Calculated properties

According to GGA-PBEsol, TiIrRhCd (F-43m) (remark: without LO-TO splitting) has a highest zone-center phonon frequency of 209 cm-1.